When La on Hf's site next to Y on Zr's site in HfZrO4 in Pc (polar orthorhombic phase, Hf and Zr in alternate (001) planes, charge 0, atom: Y with 7 O at 2.19 to 2.35 Å, part of the defect) is calculated with r²SCAN ΔSCF (remark: such values missed their lab check, which had only other elements), the core-level Y 3d binding-energy shift (relative to Y on Hf's site at charge -1) is 0.27 eV, the initial-state part of the Y 3d shift (relative to Y on Hf's site at charge -1) is 0.26 eV and the final-state (screening) part of the Y 3d shift (relative to Y on Hf's site at charge -1) is 0.01 eV.
We ran r²SCAN ΔSCF on Y on Al's site next to Zn on Al's site in wurtzite AlN in P63mc (charge -1, atom: Y with 5 N at 2.15 to 2.99 Å, part of the defect) (remark: such values missed their lab check, which had only other elements) and found that its core-level Y 3d binding-energy shift (relative to Y on Al's site at charge 0) is -0.61 eV, its initial-state part of the Y 3d shift (relative to Y on Al's site at charge 0) is -0.59 eV and its final-state (screening) part of the Y 3d shift (relative to Y on Al's site at charge 0) is -0.02 eV.
When Ge on Y's site next to a vacancy of O in cubic Y2O3 in Ia-3 (charge +1, on the Y site with 6 O at 2.25 to 2.33 Å, atom: Y with 5 O at 2.19 to 2.28 Å, 2.4 Å from the defect) is calculated with HSE06 ΔSCF on r²SCAN geometries (remark: such values missed their lab check, which had only other elements), the core-level Y 3d binding-energy shift (relative to the same site in the perfect crystal) is 0.51 eV and the core-level Y 3d binding-energy shift (relative to the mean over Y's sites in the perfect crystal) is 0.48 eV.
When carbon on the oxygen site paired with yttrium on the hafnium site (CO–YHf) in baddeleyite-type hafnium(IV) oxide (charge +3, on the O site with 3 Hf at 2.04 to 2.14 Å, atom: Y with 6 O at 2.15 to 2.35 Å and 1 C at 2.70 Å, part of the defect) is calculated with PBEsol ΔSCF on r²SCAN geometries (remark: such values missed their lab check, which had only other elements), the core-level Y 3d binding-energy shift (relative to Y on Hf's site at charge -1) is 1.35 eV.